Relaxed structures from a DFT study of interstitial O near the interface of amorphous HfO2 on amorphous In2O3

They can include metastable forms and reference structures, such as a clean host or a free molecule. Learned potentials proposed many of the starting structures, and made any amorphous part.

A periodic cell (Hf40In52O159, charge +1, net moment 1 μB), relaxed in r2SCAN:
251
Lattice="11 0 0 0 11 0 0 0 26.2338" pbc="T T T"
O 10.861 9.468 0.033
Hf 7.695 8.13 0.209
Hf 5.54 5.476 0.325
O 9.503 7.149 0.308
O 5.829 9.474 0.258
O 10.943 4.543 0.478
In 1.813 5.617 0.532
In 9.768 0.184 0.613
O 1.062 0.776 0.558
O 3.851 6.437 0.591
O 7.705 0.86 0.727
O 2.684 3.631 0.989
O 2.703 9.56 1.198
In 0.734 2.791 1.27
In 5.736 0.34 1.391
In 4.364 8.297 1.42
O 3.78 1.236 1.591
O 6.455 7.216 1.656
O 8.631 9.357 1.671
O 9.882 1.934 1.856
In 10.646 8.373 1.916
In 7.926 2.883 2.031
O 5.567 4.601 2.104
O 1.469 7.225 2.111
In 2.122 0.15 2.461
O 6.108 2.014 2.634
In 4.183 3.051 2.692
O 8.258 4.779 2.93
O 1.096 5.083 2.856
O 0.2 10.202 3.086
O 1.385 2.037 3.209
O 5.608 10.156 3.218
In 6.509 5.937 3.438
O 4.26 7.528 3.414
In 7.467 9.178 3.351
In 10.131 5.373 3.558
O 10.024 7.481 3.733
In 10.296 1.442 3.88
In 2.454 6.478 3.884
O 8.268 2.06 4.089
O 3.509 4.51 4.168
O 7.182 7.563 4.51
O 2.682 10.593 4.491
In 6.355 0.973 4.562
O 4.356 2.013 4.636
O 10.479 3.48 4.583
In 1.589 3.644 4.642
In 4.252 9.088 4.859
O 7.922 10.474 4.899
In 0.817 9.632 5.072
O 2.259 8.082 5.317
O 6.448 5.005 5.392
In 8.327 3.599 5.537
O 1.327 5.592 5.598
O 10.717 0.51 5.671
O 9.288 5.488 5.658
In 8.987 7.518 5.656
In 4.82 3.723 5.813
In 3.217 0.89 6.129
O 5.121 10.707 6.133
O 6.701 2.401 6.21
O 1.826 2.567 6.407
O 10.379 8.91 6.461
O 4.653 7.925 6.622
In 9.009 10.569 6.641
In 2.675 6.744 7.038
In 10.806 4.968 7.05
In 6.058 6.344 7.122
O 4.226 5.204 7.235
O 7.62 7.893 7.185
O 4.22 2.344 7.446
O 9.66 3.119 7.353
In 0.354 1.585 7.532
O 1.893 10.881 7.557
In 6.015 1.366 7.855
In 5.766 9.333 7.863
O 7.427 10.775 8.035
O 1.627 5.036 8.153
O 10.134 6.495 8.31
O 10.147 0.102 8.38
In 2.983 3.589 8.554
O 7.32 5.137 8.564
O 1.727 7.696 8.599
In 0.375 9.243 8.583
O 4.724 10.942 8.958
In 8.303 7.154 9.085
O 5.955 7.612 9.064
In 8.715 3.482 9.308
O 1.542 2.127 9.355
In 2.682 0.288 9.569
O 6.648 2.384 9.575
In 0.746 6.051 9.748
O 9.57 8.857 9.681
O 10.507 4.307 9.874
In 8.654 10.817 9.974
O 4.075 4.116 10.197
In 6.059 4.485 10.15
O 1.385 9.933 10.421
O 9.333 1.824 10.604
In 5.624 0.806 10.822
O 6.715 10.015 10.758
In 0.369 2.868 11.087
In 5.694 7.983 11.089
O 7.924 7.287 11.171
O 3.583 7.395 11.226
O 3.643 0.996 11.323
O 7.855 4.292 11.274
O 1.654 4.753 11.501
O 0.443 7.15 11.473
O 5.723 5.877 11.718
In 9.686 8.287 11.804
In 3.647 5.365 11.944
In 2.027 8.572 11.875
O 9.063 10.309 12.018
In 8.297 2.63 12.412
O 6.739 1.232 12.484
O 1.019 1.653 12.765
O 10.235 3.703 12.84
In 7.628 5.866 12.772
In 3.103 2.106 12.996
In 0.229 5.524 12.978
O 4.434 3.632 13.119
O 5.896 8.704 13.057
In 7.212 10.31 13.201
O 0.303 9.077 13.298
O 9.455 6.827 13.423
In 10.341 10.914 13.529
O 3.19 8.889 13.621
O 9.266 1.633 14.009
O 3.912 6.01 14.125
O 7.229 3.633 14.19
O 1.532 4.075 14.269
O 6.448 6.197 14.524
O 3.623 0.927 14.617
Hf 0.17 2.683 14.578
Hf 4.782 7.912 14.557
O 8.893 9.534 14.564
In 2.196 10.318 14.72
Hf 5.339 4.334 14.801
O 0.752 6.494 14.773
O 6.903 0.412 15.138
Hf 10.414 8.034 15.123
O 0.546 0.571 15.155
Hf 7.958 2.228 15.603
Hf 2.412 5.583 15.552
O 6.633 8.5 15.614
O 9.701 3.635 15.656
O 1.128 8.853 15.787
O 4.653 9.629 15.792
O 3.569 3.904 15.943
Hf 4.929 0.713 16.216
O 5.894 2.636 16.24
O 9.168 6.475 16.227
O 3.376 7.312 16.292
Hf 7.196 6.84 16.496
O 3.445 10.036 16.502
Hf 8.021 10.046 16.461
O 9.155 0.814 16.568
O 0.909 2.51 16.599
O 5.747 5.361 16.708
O 9.886 9.169 16.86
Hf 9.407 4.707 17.301
Hf 0.096 0.839 17.394
O 1.751 5.141 17.416
O 8.047 3.215 17.48
Hf 2.173 8.472 17.457
O 6.263 10.793 17.515
O 3.669 1.298 17.704
Hf 2.571 3.172 17.672
O 7.714 8.34 17.863
Hf 6.258 4.001 18.025
O 1.373 10.383 17.975
O 0.559 7.455 18.193
O 7.673 5.597 18.293
O 4.387 3.581 18.569
O 10.611 4.438 18.814
Hf 9.857 8.625 18.842
O 8.485 10.369 18.807
O 10.06 1.564 19.048
O 1.472 1.701 18.951
Hf 6.548 9.69 19.138
O 3.095 9.033 19.25
Hf 2.889 0.165 19.357
Hf 1.18 5.829 19.424
O 5.79 7.859 19.445
O 3.118 6.286 19.616
O 2.114 3.901 19.678
O 9.07 7.174 19.941
O 4.92 10.709 19.92
O 6.151 4.463 20.115
Hf 0.223 2.922 20.151
Hf 7.133 6.409 20.235
O 10.455 9.878 20.305
Hf 8.932 0.581 20.431
Hf 4.074 3.691 20.541
O 7.188 1.785 20.599
Hf 4.002 7.685 20.552
O 0.527 7.404 20.732
O 3.66 1.716 20.777
O 7.172 10.233 21.062
O 0.259 4.897 21.23
O 1.912 10.759 21.218
O 8.41 5.138 21.333
O 9.568 2.472 21.354
Hf 5.592 0.777 21.521
O 5.463 6.62 21.551
Hf 7.438 3.478 21.835
Hf 0.832 9.103 21.761
Hf 9.893 6.521 21.873
O 1.075 2.459 22.021
O 3.18 4.72 22.026
O 7.79 7.592 22.011
O 2.789 8.064 22.115
O 5.359 2.847 22.165
O 9.304 0.111 22.389
O 10.008 8.509 22.684
O 4.248 10.919 22.739
Hf 2.453 1.042 22.829
Hf 8.034 9.546 22.895
Hf 1.305 4.423 23.05
O 6.462 4.75 23.245
Hf 10.223 1.764 23.286
O 0.628 6.424 23.278
Hf 6.488 6.772 23.39
O 6.778 0.293 23.532
O 8.212 2.758 23.517
Hf 4.444 4.367 23.632
O 6.153 8.803 23.663
O 0.799 0.556 23.817
O 2.993 2.791 23.835
O 9.183 6.264 23.93
O 1.151 8.998 23.865
O 4.567 6.397 24.038
Hf 2.628 7.283 24.046
O 10.76 3.619 24.062
Hf 5.025 10.287 24.533
O 2.484 5.195 24.558
Hf 10.467 7.84 24.713
O 8.577 9.007 24.821
O 3.124 0.381 24.89
O 9.354 1.103 25.024
O 3.529 8.877 24.969
Hf 7.423 1.747 25.088
In 9.379 4.714 25.337
O 6.885 6.537 25.446
O 4.962 3.86 25.538
O 5.472 1.115 25.576
Hf 1.783 10.035 25.584
O 1.275 7.345 25.665
In 3.557 2.204 25.871
O 7.823 3.572 26.183

A periodic cell (Hf40In52O159, charge +2), relaxed in r2SCAN:
251
Lattice="11 0 0 0 11 0 0 0 26.2338" pbc="T T T"
O 10.871 9.501 0.026
Hf 7.702 8.157 0.25
Hf 5.551 5.516 0.343
O 9.507 7.16 0.283
O 5.83 9.479 0.253
O 10.979 4.579 0.439
O 3.86 6.482 0.532
In 9.817 0.244 0.637
O 1.063 0.839 0.565
O 7.724 0.88 0.738
In 1.781 5.715 0.669
O 2.721 3.697 0.994
O 2.797 9.701 1.126
In 5.729 0.356 1.396
In 0.768 2.906 1.408
In 4.312 8.31 1.446
O 3.784 1.29 1.594
O 6.476 7.202 1.648
O 8.663 9.358 1.684
O 9.908 1.99 1.885
In 10.721 8.361 1.936
In 7.936 2.879 2.051
O 5.567 4.628 2.107
O 1.521 7.31 2.118
In 2.137 0.168 2.471
O 6.106 2.036 2.635
In 4.191 3.082 2.706
O 1.041 4.8 2.888
O 8.252 4.738 3.027
O 0.204 10.215 3.09
O 5.63 10.169 3.217
O 1.382 1.974 3.283
O 4.261 7.501 3.413
In 7.491 9.188 3.358
In 6.491 5.946 3.46
In 10.156 5.343 3.597
O 10.018 7.462 3.743
In 2.365 6.463 3.82
In 10.299 1.423 3.909
O 8.262 1.995 4.081
O 3.511 4.518 4.187
O 7.156 7.578 4.515
O 2.7 10.559 4.492
In 6.351 0.956 4.557
O 4.358 1.998 4.642
O 10.444 3.43 4.733
In 1.585 3.619 4.66
In 4.248 9.044 4.864
O 7.906 10.441 4.949
In 0.819 9.607 5.063
O 2.253 8.058 5.32
O 6.423 5.003 5.409
In 8.311 3.584 5.493
O 1.29 5.595 5.576
In 8.967 7.518 5.649
O 10.726 0.475 5.695
O 9.241 5.49 5.668
In 4.807 3.709 5.816
In 3.221 0.87 6.117
O 6.706 2.389 6.207
O 5.126 10.68 6.151
O 1.85 2.561 6.441
O 10.382 8.885 6.478
O 4.636 7.895 6.643
In 9.014 10.551 6.663
In 10.773 4.934 7.001
In 2.641 6.717 7.015
In 6.038 6.322 7.124
O 7.595 7.886 7.188
O 4.196 5.179 7.256
O 9.655 3.091 7.403
In 0.348 1.576 7.525
O 4.231 2.311 7.459
O 1.902 10.862 7.556
In 6.028 1.34 7.842
In 5.765 9.306 7.847
O 1.573 4.999 8.139
O 7.439 10.75 8.092
O 10.096 6.451 8.301
O 10.16 0.083 8.395
In 2.968 3.578 8.512
O 7.299 5.133 8.576
O 1.721 7.662 8.621
In 0.378 9.227 8.556
O 4.752 10.919 8.98
In 8.283 7.144 9.079
O 5.964 7.626 9.107
In 8.71 3.477 9.3
O 1.538 2.116 9.363
In 2.693 0.278 9.534
O 6.652 2.371 9.571
In 0.691 6.029 9.717
O 9.569 8.835 9.691
O 10.453 4.325 9.978
In 8.674 10.801 9.975
In 6.043 4.466 10.139
O 4.06 4.093 10.181
O 1.371 9.94 10.393
O 9.34 1.803 10.612
In 5.622 0.822 10.81
O 6.691 10.007 10.898
In 0.375 2.847 11.074
In 5.736 7.989 11.142
O 7.92 7.277 11.188
O 3.636 0.94 11.316
O 7.834 4.272 11.28
O 3.635 7.421 11.357
O 1.652 4.729 11.509
O 0.431 7.125 11.468
O 5.717 5.852 11.737
In 9.686 8.275 11.803
In 1.993 8.569 11.809
In 3.636 5.33 11.903
O 9.061 10.293 12.036
In 8.32 2.611 12.385
O 6.708 1.284 12.498
In 7.631 5.833 12.749
O 1.002 1.626 12.77
O 10.229 3.69 12.871
In 3.095 2.05 12.961
In 0.226 5.514 12.959
O 4.422 3.577 13.099
O 5.976 8.657 13.22
In 7.205 10.349 13.164
O 0.343 9.084 13.291
O 9.437 6.83 13.441
In 10.362 10.902 13.522
O 3.129 8.886 13.599
O 9.259 1.606 14.004
O 3.858 5.941 14.094
O 7.251 3.662 14.214
O 1.515 4.07 14.269
O 6.409 6.204 14.514
Hf 4.593 7.86 14.453
O 3.612 0.877 14.585
Hf 0.171 2.665 14.567
O 8.991 9.553 14.641
In 2.138 10.303 14.713
Hf 5.3 4.259 14.774
O 0.763 6.503 14.757
O 6.967 0.376 15.124
O 0.55 0.588 15.182
Hf 10.369 7.975 15.154
Hf 2.376 5.529 15.535
Hf 7.95 2.228 15.559
O 9.699 3.545 15.685
O 4.707 9.573 15.733
O 6.815 8.541 15.796
O 3.565 3.857 15.927
O 1.021 8.91 15.865
O 9.164 6.273 16.148
Hf 4.928 0.691 16.179
O 5.877 2.591 16.165
O 3.356 7.307 16.21
Hf 7.211 6.595 16.363
O 3.495 9.982 16.432
Hf 8.139 10.153 16.526
O 9.245 0.803 16.594
O 0.954 2.546 16.598
O 5.732 5.244 16.681
O 9.594 8.739 16.986
Hf 9.415 4.614 17.326
O 6.674 8.35 17.289
Hf 0.171 0.897 17.428
O 1.802 5.118 17.422
Hf 2.23 8.475 17.437
O 8.027 3.141 17.487
O 6.336 10.955 17.512
O 3.629 1.224 17.66
Hf 2.609 3.161 17.676
Hf 6.275 3.945 18.056
O 0.678 7.4 18.147
O 1.262 10.311 18.078
O 7.668 5.589 18.231
O 4.433 3.462 18.582
O 10.653 4.438 18.811
O 8.473 10.141 18.766
O 10.063 1.564 19.037
O 1.494 1.71 18.96
Hf 10.155 8.621 18.998
Hf 6.46 9.802 19.14
O 3.216 9.084 19.173
Hf 2.901 0.184 19.408
Hf 1.245 5.816 19.411
O 5.915 7.934 19.476
O 3.156 6.361 19.576
O 2.162 3.911 19.667
O 8.974 7.316 19.806
O 4.931 10.793 19.963
O 6.159 4.49 20.103
Hf 0.237 2.938 20.17
Hf 7.137 6.432 20.265
Hf 8.938 0.571 20.435
O 10.47 10.014 20.409
O 7.198 1.82 20.576
Hf 4.107 3.672 20.561
O 0.424 7.54 20.611
Hf 4.034 7.733 20.562
O 3.634 1.73 20.828
O 7.196 10.277 21.036
O 0.303 4.952 21.189
O 1.944 10.757 21.225
O 9.578 2.478 21.336
O 8.482 5.156 21.259
O 5.465 6.674 21.526
Hf 5.648 0.816 21.616
Hf 7.479 3.509 21.822
Hf 0.857 9.152 21.837
Hf 9.898 6.562 21.892
O 1.091 2.498 22.008
O 3.211 4.745 21.984
O 7.82 7.575 22.011
O 2.757 8.078 22.065
O 5.392 2.862 22.171
O 9.254 0.172 22.403
O 10.001 8.556 22.691
O 4.245 10.93 22.739
Hf 2.483 1.091 22.837
Hf 8.035 9.576 22.904
Hf 1.327 4.462 23.037
O 6.475 4.817 23.162
O 0.657 6.491 23.186
Hf 10.224 1.801 23.301
Hf 6.488 6.822 23.419
O 6.761 0.341 23.5
O 8.204 2.787 23.509
Hf 4.449 4.423 23.63
O 6.141 8.858 23.6
O 0.798 0.575 23.775
O 3.005 2.842 23.82
O 9.226 6.286 23.909
O 1.159 9.034 23.884
O 10.752 3.677 24.009
O 4.572 6.454 24
Hf 2.617 7.311 24.062
O 2.511 5.236 24.501
Hf 5.017 10.308 24.555
Hf 10.461 7.889 24.737
O 8.547 9.023 24.816
O 3.13 0.455 24.869
O 3.521 8.927 24.937
O 9.362 1.139 25.029
Hf 7.433 1.8 25.121
In 9.407 4.765 25.359
O 6.897 6.564 25.434
O 5.005 3.9 25.508
O 5.488 1.138 25.58
O 1.252 7.324 25.632
Hf 1.788 10.123 25.6
In 3.563 2.265 25.886
O 7.85 3.6 26.189

A periodic cell (Hf40In52O159, charge -1, net moment 1 μB), relaxed in r2SCAN:
251
Lattice="11 0 0 0 11 0 0 0 26.2338" pbc="T T T"
O 10.892 9.488 0.022
Hf 7.722 8.142 0.204
Hf 5.556 5.488 0.303
O 9.531 7.151 0.278
O 5.851 9.476 0.267
O 10.976 4.58 0.418
In 9.843 0.223 0.644
O 1.075 0.832 0.576
In 1.8 5.696 0.579
O 3.876 6.46 0.553
O 7.735 0.864 0.765
O 2.716 3.675 1.002
O 2.801 9.668 1.131
In 5.729 0.347 1.397
In 0.759 2.909 1.409
In 4.339 8.296 1.428
O 3.782 1.271 1.605
O 6.488 7.219 1.658
O 8.667 9.337 1.673
O 9.905 1.985 1.892
In 10.714 8.319 1.898
In 7.926 2.861 2.035
O 5.578 4.614 2.087
O 1.494 7.24 2.091
In 2.123 0.148 2.451
O 6.097 2.024 2.647
In 4.189 3.076 2.691
O 1.01 4.745 2.889
O 8.248 4.717 3.03
O 0.194 10.183 3.064
O 5.615 10.161 3.229
O 1.367 1.948 3.289
In 7.473 9.16 3.326
In 6.489 5.935 3.442
O 4.255 7.495 3.408
In 10.15 5.334 3.602
O 10.016 7.453 3.741
In 2.361 6.436 3.784
In 10.286 1.423 3.913
O 8.245 1.983 4.088
O 3.5 4.51 4.17
O 7.148 7.564 4.508
O 2.674 10.553 4.501
In 6.332 0.94 4.568
O 4.338 1.992 4.646
In 1.573 3.599 4.651
O 10.426 3.416 4.759
In 4.229 9.042 4.857
O 7.881 10.416 4.935
In 0.785 9.579 5.03
O 2.235 8.041 5.277
O 6.408 4.996 5.403
In 8.285 3.576 5.495
O 1.266 5.584 5.546
O 10.703 0.456 5.686
O 9.22 5.482 5.654
In 8.948 7.509 5.653
In 4.79 3.705 5.813
In 3.193 0.86 6.135
O 6.683 2.374 6.216
O 5.088 10.678 6.17
O 1.822 2.538 6.421
O 10.36 8.882 6.461
O 4.608 7.908 6.648
In 8.98 10.534 6.657
In 10.752 4.922 6.989
In 2.621 6.714 6.976
In 6.016 6.334 7.137
O 4.178 5.192 7.222
O 7.569 7.886 7.183
O 9.621 3.095 7.406
In 0.318 1.581 7.519
O 4.199 2.333 7.46
O 1.874 10.877 7.602
In 5.992 1.362 7.879
In 5.7 9.32 7.901
O 1.569 4.999 8.101
O 7.392 10.754 8.082
O 10.064 6.433 8.277
O 10.115 0.099 8.377
O 1.69 7.68 8.547
In 2.965 3.598 8.556
O 7.279 5.149 8.571
In 0.38 9.267 8.561
O 4.691 10.955 9.011
In 8.258 7.16 9.082
O 5.944 7.646 9.137
O 1.496 2.148 9.339
In 8.701 3.503 9.323
In 2.645 0.332 9.613
O 6.608 2.391 9.594
O 9.555 8.84 9.631
In 0.702 6.05 9.673
O 10.47 4.343 9.963
In 8.615 10.812 9.959
O 4.056 4.211 10.163
In 6.043 4.5 10.172
O 1.349 9.947 10.425
O 9.314 1.822 10.591
In 5.541 0.857 10.871
O 6.613 10.02 10.89
In 0.346 2.843 11.077
O 7.926 7.322 11.187
In 5.676 8.018 11.217
O 3.565 1.16 11.339
O 7.851 4.292 11.268
O 3.577 7.426 11.273
O 0.473 7.13 11.401
O 1.696 4.695 11.498
O 5.742 5.903 11.734
In 9.717 8.275 11.759
In 1.99 8.585 11.884
O 9.065 10.297 11.94
In 3.667 5.402 11.972
In 8.295 2.624 12.418
O 6.723 1.258 12.473
O 0.938 1.561 12.714
In 7.679 5.874 12.745
O 10.235 3.667 12.851
In 0.255 5.464 12.881
In 2.999 2.253 13.084
O 4.452 3.688 13.105
In 7.169 10.336 13.165
O 5.869 8.681 13.281
O 0.204 9.007 13.252
In 10.479 10.979 13.301
O 9.554 6.756 13.357
O 3.105 9.049 13.576
O 9.258 1.597 13.994
O 7.206 3.512 14.146
O 1.61 3.863 14.208
O 3.977 6.053 14.178
O 8.884 10.034 14.496
O 3.626 0.988 14.602
Hf 0.094 2.627 14.631
O 6.731 6.027 14.563
O 0.815 6.369 14.678
Hf 5.411 4.327 14.803
Hf 4.51 8.046 14.763
In 2.207 10.398 14.839
O 0.498 0.546 15.125
Hf 10.455 7.869 15.083
O 6.81 0.384 15.158
O 8.429 8.269 15.329
Hf 2.429 5.462 15.544
Hf 7.9 2.21 15.606
O 9.661 3.618 15.658
O 1.131 8.79 15.746
O 3.574 3.83 15.945
O 5.935 8.274 16.108
O 3.806 9.755 16.105
Hf 4.909 0.611 16.185
O 5.869 2.627 16.231
O 3.27 7.157 16.333
O 9.484 6.41 16.427
Hf 7.253 6.884 16.417
Hf 8.12 10.073 16.482
O 9.107 0.891 16.594
O 0.858 2.426 16.631
O 5.731 5.36 16.664
O 10.107 9.606 17.034
Hf 0.036 0.696 17.405
Hf 9.419 4.654 17.353
O 1.714 5.043 17.392
Hf 2.263 8.533 17.395
O 7.99 3.195 17.488
O 6.247 10.682 17.456
O 3.675 1.189 17.652
Hf 2.55 3.089 17.663
O 7.894 8.369 17.871
O 1.578 10.432 17.862
Hf 6.22 4.009 17.977
O 7.662 5.613 18.238
O 0.676 7.513 18.207
O 4.381 3.476 18.561
Hf 9.907 8.613 18.809
O 10.627 4.417 18.869
O 8.434 10.435 18.857
O 1.5 1.649 18.987
O 10.087 1.533 19.067
Hf 6.566 9.673 19.119
O 3.172 9.007 19.238
Hf 2.927 0.144 19.368
Hf 1.213 5.812 19.397
O 5.849 7.832 19.438
O 3.174 6.202 19.626
O 2.124 3.872 19.666
O 9.13 7.118 19.931
O 4.962 10.743 19.891
O 6.15 4.463 20.083
Hf 0.256 2.893 20.16
Hf 7.18 6.388 20.19
O 10.5 9.855 20.263
Hf 8.927 0.597 20.449
Hf 4.09 3.694 20.526
Hf 4.044 7.63 20.536
O 7.206 1.792 20.624
O 0.577 7.37 20.729
O 3.677 1.712 20.796
O 7.153 10.234 21.09
O 0.298 4.886 21.241
O 1.945 10.735 21.23
O 8.418 5.126 21.34
O 9.589 2.474 21.368
Hf 5.605 0.778 21.514
O 5.504 6.591 21.546
Hf 0.866 9.076 21.739
Hf 7.448 3.476 21.854
Hf 9.923 6.505 21.854
O 1.094 2.44 22.035
O 3.192 4.709 22.021
O 7.813 7.604 21.983
O 2.831 8.036 22.091
O 5.372 2.859 22.162
O 9.338 0.096 22.39
O 10.036 8.501 22.657
O 4.282 10.912 22.741
Hf 2.482 1.038 22.835
Hf 8.051 9.538 22.886
Hf 1.325 4.422 23.058
Hf 10.245 1.757 23.298
O 6.489 4.738 23.269
O 0.636 6.424 23.287
Hf 6.54 6.762 23.373
O 8.222 2.737 23.525
O 6.81 0.284 23.567
Hf 4.459 4.373 23.628
O 6.184 8.789 23.677
O 0.829 0.564 23.846
O 3.001 2.799 23.84
O 1.183 9.011 23.829
O 9.175 6.271 23.904
O 10.757 3.623 24.038
O 4.609 6.398 24.032
Hf 2.661 7.287 24.037
O 2.513 5.212 24.546
Hf 5.058 10.287 24.543
Hf 10.492 7.85 24.691
O 8.608 9.006 24.809
O 3.158 0.4 24.878
O 3.554 8.89 24.938
O 9.378 1.095 25.04
Hf 7.449 1.734 25.107
In 9.392 4.729 25.323
O 6.917 6.54 25.445
O 4.973 3.862 25.534
O 5.491 1.121 25.597
O 1.305 7.388 25.634
Hf 1.801 10.058 25.563
In 3.54 2.222 25.886
O 7.846 3.574 26.189

A periodic cell (Hf40In52O159, net moment 2 μB), relaxed in r2SCAN:
251
Lattice="11 0 0 0 11 0 0 0 26.2338" pbc="T T T"
O 10.879 9.497 0.007
Hf 7.719 8.137 0.195
Hf 5.579 5.469 0.282
O 9.525 7.165 0.287
O 5.835 9.486 0.281
O 10.935 4.583 0.414
In 1.791 5.669 0.53
O 3.881 6.423 0.536
O 1.044 0.84 0.582
In 9.818 0.224 0.672
O 7.705 0.886 0.782
O 2.683 3.668 0.997
O 2.771 9.673 1.136
In 4.3 8.284 1.35
In 5.694 0.356 1.406
In 0.719 2.905 1.393
O 3.752 1.279 1.61
O 6.477 7.199 1.609
O 8.659 9.373 1.643
O 9.87 2 1.922
In 10.727 8.322 1.861
In 7.885 2.874 2.028
O 1.495 7.213 2.046
O 5.579 4.607 2.074
In 2.093 0.158 2.452
O 6.072 2.025 2.666
In 4.182 3.086 2.672
O 0.955 4.723 2.874
O 0.189 10.164 3.043
O 8.169 4.7 3.148
O 5.59 10.192 3.25
O 1.312 1.948 3.294
In 7.471 9.242 3.291
In 6.316 6.037 3.428
O 4.293 7.473 3.367
In 10.113 5.367 3.55
In 2.371 6.437 3.723
O 9.985 7.468 3.686
In 10.251 1.485 3.959
O 8.217 2.009 4.098
O 3.491 4.538 4.125
O 7.093 7.644 4.453
O 2.662 10.58 4.506
In 6.309 0.969 4.598
O 4.309 2.029 4.647
In 1.582 3.6 4.606
In 4.235 9.069 4.806
O 10.402 3.481 4.852
O 7.882 10.45 4.934
In 0.769 9.588 5.004
O 2.24 8.058 5.19
In 8.13 3.738 5.31
O 6.316 5.09 5.382
O 1.286 5.61 5.485
O 9.18 5.559 5.641
In 8.881 7.576 5.565
O 10.701 0.474 5.698
In 4.75 3.733 5.815
In 3.191 0.89 6.135
O 5.086 10.715 6.149
O 6.661 2.463 6.22
O 1.824 2.575 6.398
O 10.332 8.88 6.431
O 4.578 7.952 6.627
In 8.975 10.555 6.659
In 10.77 4.859 6.804
In 2.611 6.737 6.881
O 7.546 7.939 7.143
O 4.121 5.23 7.192
In 5.961 6.379 7.164
In 0.325 1.629 7.532
O 4.187 2.367 7.477
O 9.784 3.15 7.593
O 1.878 10.922 7.614
In 6.015 1.461 7.933
In 5.67 9.404 7.863
O 1.499 5.017 8.065
O 7.401 10.819 8.095
O 10.118 0.126 8.378
O 9.814 6.013 8.427
O 1.571 7.718 8.368
In 0.429 9.408 8.527
In 2.946 3.661 8.551
O 7.194 5.213 8.571
In 8.179 7.26 9.048
O 4.703 10.991 9.018
O 5.932 7.756 9.124
O 1.514 2.175 9.339
In 9.037 3.996 9.37
In 0.624 6.208 9.508
In 2.692 0.377 9.62
O 9.633 8.794 9.565
O 6.489 2.353 9.726
In 8.638 10.919 9.95
O 4.06 4.372 10.089
In 6.075 4.42 10.166
O 1.418 9.94 10.397
O 9.408 1.95 10.528
O 10.73 4.558 10.483
In 5.5 0.905 10.96
O 6.601 10.086 10.954
In 0.433 2.692 11.138
O 7.95 4.325 11.213
O 7.936 7.409 11.157
In 5.677 8.031 11.214
O 3.606 7.393 11.301
O 3.524 1.203 11.38
O 0.62 7.089 11.354
O 5.811 5.89 11.709
In 9.793 8.277 11.677
O 1.98 4.209 11.904
In 2.039 8.598 11.882
O 9.116 10.312 11.88
In 3.753 5.376 11.99
In 8.4 2.615 12.353
O 6.776 1.317 12.526
In 0.288 5.339 12.66
In 7.735 5.906 12.651
O 0.919 1.437 12.801
O 10.276 3.57 12.958
In 2.935 2.387 13.103
O 4.57 3.649 13.122
In 7.153 10.332 13.142
O 9.626 6.694 13.221
O 0.194 8.956 13.217
O 5.868 8.635 13.27
In 10.443 10.918 13.372
O 3.1 9.087 13.577
O 9.2 1.538 14.01
O 7.238 3.566 14.095
O 4.073 6.027 14.222
O 1.638 3.719 14.439
O 0.917 6.269 14.477
O 8.806 9.985 14.468
O 3.603 1.026 14.615
O 6.951 5.808 14.56
Hf 0.082 2.558 14.696
Hf 5.384 4.297 14.837
Hf 4.485 8.067 14.779
Hf 10.55 7.695 14.95
In 2.2 10.428 14.858
O 6.787 0.356 15.156
O 0.453 0.487 15.211
O 8.58 8.187 15.346
Hf 2.438 5.418 15.547
Hf 7.908 2.148 15.62
O 9.604 3.527 15.681
O 1.092 8.732 15.713
O 3.635 3.846 15.994
O 6.042 8.19 15.974
O 3.83 9.733 16.081
Hf 4.903 0.605 16.164
O 5.884 2.618 16.188
O 3.258 7.157 16.322
O 9.537 6.28 16.379
Hf 7.373 6.845 16.465
Hf 8.136 10.018 16.476
O 9.061 0.857 16.623
O 0.8 2.402 16.723
O 5.802 5.381 16.668
O 10.115 9.674 17.148
Hf 9.427 4.562 17.378
O 1.701 5.024 17.379
Hf 2.231 8.508 17.389
O 6.239 10.6 17.429
Hf 0.013 0.646 17.47
O 7.962 3.139 17.527
O 3.675 1.184 17.649
Hf 2.536 3.051 17.678
O 1.622 10.422 17.814
O 7.921 8.334 17.858
Hf 6.223 4.01 17.99
O 0.669 7.486 18.201
O 7.717 5.581 18.26
O 4.385 3.461 18.562
O 10.633 4.397 18.897
Hf 9.938 8.605 18.858
O 8.406 10.4 18.918
O 1.485 1.594 19.032
O 10.052 1.535 19.095
Hf 6.55 9.659 19.13
O 3.162 8.976 19.223
Hf 2.928 0.117 19.367
Hf 1.209 5.787 19.396
O 5.848 7.809 19.421
O 3.174 6.161 19.627
O 2.118 3.839 19.654
O 4.956 10.738 19.879
O 9.11 7.127 19.957
O 6.147 4.465 20.082
Hf 0.247 2.869 20.181
Hf 7.179 6.38 20.207
O 10.536 9.875 20.27
Hf 8.896 0.599 20.475
Hf 4.088 3.689 20.523
Hf 4.036 7.604 20.524
O 7.194 1.796 20.639
O 0.56 7.368 20.702
O 3.681 1.703 20.792
O 7.112 10.237 21.123
O 0.305 4.876 21.245
O 1.969 10.711 21.24
O 9.576 2.474 21.398
O 8.419 5.119 21.351
Hf 5.585 0.779 21.509
O 5.493 6.584 21.54
Hf 0.875 9.062 21.74
Hf 7.448 3.474 21.874
Hf 9.924 6.496 21.858
O 1.088 2.422 22.044
O 3.183 4.699 22.019
O 7.796 7.601 21.995
O 2.83 8.02 22.08
O 5.364 2.862 22.166
O 9.322 0.091 22.406
O 10.033 8.495 22.65
Hf 2.474 1.026 22.839
O 4.284 10.912 22.75
Hf 8.037 9.533 22.896
Hf 1.324 4.412 23.057
Hf 10.237 1.746 23.321
O 6.481 4.741 23.272
O 0.652 6.428 23.268
Hf 6.513 6.768 23.372
O 6.811 0.284 23.607
O 8.218 2.759 23.56
Hf 4.453 4.362 23.623
O 6.17 8.79 23.695
O 2.989 2.794 23.836
O 1.188 9.009 23.823
O 0.821 0.552 23.858
O 9.2 6.264 23.906
O 10.761 3.612 24.044
O 4.591 6.391 24.024
Hf 2.653 7.283 24.031
O 2.5 5.205 24.552
Hf 5.048 10.291 24.555
Hf 10.485 7.848 24.684
O 8.606 9 24.805
O 3.146 0.396 24.879
O 3.546 8.879 24.961
O 9.364 1.105 25.068
Hf 7.426 1.728 25.118
In 9.366 4.702 25.298
O 6.928 6.534 25.421
O 4.958 3.848 25.527
O 5.466 1.126 25.61
O 1.292 7.384 25.626
Hf 1.78 10.062 25.556
In 3.517 2.222 25.882
O 7.799 3.607 26.207
